Calculations on Al2STe2 (Imm2, #44) with r2SCAN meta-GGA (remark: doubtful) yield a mean electron mass of 0.37 electron masses. With rVV10, we obtain for Mo2ReSSe5 (Cm, #8) a bulk modulus of 48 GPa. With HSE06 hybrid DFT, we obtain for BaAlGaPo4 (I222, #23) a volume of 38.2 Å³ per atom. With r2SCAN meta-GGA, we obtain for MgV2F6 (C2/m, #12) (remark: not the ground state; doubtful: it includes the strain energy of another functional's geometry) an energy of formation of -3.18 eV per atom. With PET-OMat-S (machine-learned potential), we obtain for LaAlSe2 (Pmn21, #31) a volume of 24.6 Å³ per atom. With AM05, we obtain for Mo2GaC MAX phase (P63/mmc) (-2% uniaxial strain along [1-100]) a density of states within about 0.2 eV of the Fermi level of 0.535 states/eV per atom, an energy relative to the unstrained cell of 3.919 meV/atom and a uniaxial stress, positive in tension of -4.860 GPa. With r2SCAN meta-GGA, we obtain for PdRuGe (P63/mmc, #194) a volume of 14.3 Å³ per atom. Calculations on KMgSb (P4/nmm, #129) with HSE06 hybrid DFT yield a computed smallest direct gap of 1.882 eV.